DFT results

ScTiO [P4/nmm, no. 129] | the RPA on formation and cohesion (on r2SCAN's orbitals) | cohesive energy E_coh from ACFDT-RPA 5.70 eV atom⁻¹
BaSrMgTeO6 [F-43m, no. 216] | the RPA on formation and cohesion (on r2SCAN's orbitals) | cohesive energy E_coh from ACFDT-RPA 4.75 eV atom⁻¹ | compound formation energy from RPA total energies -2.59 eV atom⁻¹